MnZrSiO5 (P-1) by PBE+U -> formation energy per atom -3.2 eV atom⁻¹
Sr2Y2CP2 (P-6m2), +3% uniaxial strain along [1-100], other dimensions held by DFT (PBEsol) -> density of states within about 0.2 eV of the Fermi energy 0.178 states/eV per atom, E_strain 6.377 meV per atom, σ (uniaxial, tension positive) 2.707 GPa
MnFe2Pd (Pmmm), on the lattice of MnFe2Ni by r2SCAN meta-GGA -> density of states within about 0.2 eV of the Fermi energy 0.621 states/eV per atom, average band velocity magnitude at EF 3.718 10⁵ m/s, spin polarization near the Fermi level -46.49 %, largest single-site spin moment (m_max) 3.346 Bohr magnetons
GaSe, freestanding sheet by r2SCAN meta-GGA -> valence band maximum below the vacuum level 6.1 eV
SrSiSb (R3) by PET-OMAD-S (machine-learned potential) -> average volume per atom 29 Å^3/atom
Ca4SeTe3 (P-4m2) by PBE+D3 -> average volume per atom 36 Å^3/atom
TiAsCl (P3m1) by PBE+D3(BJ) (remark: doubtful) -> average electron effective mass 4.12 mₑ
rock-salt LaSb by DFT (PBE) (remark: without LO-TO splitting) -> highest phonon wavenumber at q = 0 (without LO–TO splitting) 123 cm⁻¹
Ti2VCN2 (P3m1) by DFT (PBE) -> a 2.992 Å, length of lattice vector c 7.306 Å, density ρ 5.472 g cm⁻³, avg. NN distance rNN 2.094 Å
MoCrAs4 (P2) by DFT (PBEsol) -> density ρ 7.079 g cm⁻³, avg. NN distance rNN 2.480 Å, a 5.526 Å, b lattice parameter 2.985 Å, length of lattice vector c 6.365 Å, ∠(a, c) of the conventional cell 90.06 °
Ni3Al4 (C2/m) by DFT (PBE) -> average volume per atom 14 Å^3/atom
Mg2HfSiO6 (R3) by DFT (PBEsol) -> average electron effective mass 0.49 mₑ